Computed values

- NaO in Immm: HSE06@PBE calculated minimum direct band gap 4.085 eV
- CdHgTe2 in Cm, Cm-ordered, unlike-pair fraction 56%: r2SCAN meta-GGA formation energy -0.38 eV/atom
- TiMoSe2Te2 in P-6m2: PBE+rVV10L formation energy -0.57 eV/atom
- AlZrN2 in P-3m1: vdW-DF-C09 V/N 10.5 Å³ per atom
- Hg3Zn in I4/mmm: DFT (PBEsol) theoretical density 13.22 g/cc, mean nearest-neighbour (NN) spacing 3.089 angstrom, lattice parameter a 4.369 angstrom, c lattice constant 8.782 angstrom, shortest Hg–X distance (X any atom) 3.089 angstrom
- ZrTaNbN3 in C2/c, +1% strain applied along the [001] axis: CHGNet 0.3.0 (machine-learned potential) strain energy per atom 0.254 meV/atom, longitudinal stress in uniaxial tension (+) or compression (−) 0.694 GPa
- Co6TiSiGe5 in P6mm, +0.75% uniaxial strain along [0001]: MACE-MPA-0 (machine-learned potential) V/N 13.0 Å³ per atom
- PtCoNi2Ge2Si2 in Pm, -1.5% biaxial (010) strain at constant perpendicular cell length: DFT (PBE) density of states N(E) averaged over approximately EF ± 0.2 eV 0.303 states/eV per atom, strain energy per atom 6.653 meV/atom, average in-plane stress (tensile positive) -5.458 GPa